At the HSE06 hybrid DFT level, a (11-20) film of NiSe (~10 Å thick, outermost Se replaced by Te) shows a theoretical energy band gap of 0.00 eV.
At the HSE06 hybrid DFT level, a (001) film of SrS (~9 Å thick, outermost Sr replaced by Ba) shows a theoretical energy band gap of 2.86 eV.
According to HSE06@PBE, the (11-20) surface of In2AlP3 in P3m1 (8.1 Å film) has a theoretical energy band gap of 2.06 eV.
According to DFT (PBEsol), a (111) film of Co (~8 Å thick, outermost Co replaced by Pt) has a theoretical energy band gap of 0.00 eV.
According to GW (G₀W₀@PBE), rhombohedral In₂AlGaO₆ in R3 has a theoretical energy band gap of 3.74 eV.
At the HSE06@PBE level, a (0001) film of Ga₂O₃ (~9 Å thick, outermost Ga replaced by In) shows a theoretical energy band gap of 3.26 eV.
At the r2SCAN meta-GGA level, the (010) surface of NbVO5 in Cm (3.7 Å film) shows a theoretical energy band gap of 2.63 eV.
According to DFT (PBE), a (110)-oriented cubic PdZnAl surface in F4̄3m (6.2 Å thick layer) has a theoretical energy band gap of 0.00 eV.